compound & symmetry & case & functional & remark & result \\
\hline
iron cobalt nickel boride Fe2CoNiB2 & Pma2 & - & PBE & - & N(E) within ~0.4 eV of E_F 0.806 states/eV per atom; spin polarization near the Fermi level -35.60 %; largest single-site spin moment (m_max) 2.045 μB \\
intermetallic MoFe2Al & I4/mmm & +1.5% biaxial strain in the (001) plane & LDA & - & N(E) within ~0.4 eV of E_F 0.794 states/eV per atom; largest single-site spin moment (m_max) 0.844 μB \\
intermetallic IrRh & P4/mmm & - & r2SCAN & - & N(E) within ~0.4 eV of E_F 1.124 states/eV per atom \\
hafnium niobium carbide HfNbC2 & P4/mmm & - & PBE & - & N(E) within ~0.4 eV of E_F 0.298 states/eV per atom; energy relative to the ordered R-3m structure 16.81 meV/atom \\
W2GeSiO8 & Pmmm & +2.25% shear strain between [001] and [100] & rev-vdW-DF2 & - & N(E) within ~0.4 eV of E_F 0.317 states/eV per atom; energy difference ΔE with respect to the unstrained lattice 2.167 meV/atom; shear stress component 3.027 GPa \\
Ta2NbPS10 & Pmm2 & at 0.5 GPa & r2SCAN & doubtful: the cell's symmetry or starting geometry may have kept it from a lower structure & N(E) within ~0.4 eV of E_F 0.425 states/eV per atom \\
hafnium tungsten nitride HfW2N3 & P2/m & - & r2SCAN & - & N(E) within ~0.4 eV of E_F 0.518 states/eV per atom \\
Pd3Bi2Se2 & C2/m & +3% biaxial strain in the (010) plane & AM05 & - & N(E) within ~0.4 eV of E_F 0.328 states/eV per atom \\
TaVCN & P31m & - & PBEsol & - & N(E) within ~0.4 eV of E_F 0.608 states/eV per atom \\
TaMo3S5Se3 & Pm & -1.5% uniaxial strain along [001] & PBE+rVV10L & - & N(E) within ~0.4 eV of E_F 0.231 states/eV per atom \\
tin silicide SnSi5 & P-3m1 & on the lattice of GeSi5 & SCAN & - & N(E) within ~0.4 eV of E_F 0.083 states/eV per atom \\
Zr4Cr2C3N3 & P4mm & spins alternating (100) planes & PBE & - & N(E) within ~0.4 eV of E_F 0.357 states/eV per atom; spin polarization near the Fermi level -6.74 %; largest single-site spin moment (m_max) 2.449 μB; energy difference ΔE relative to the ferromagnetically initialised solution -26.74 meV per Cr atom \\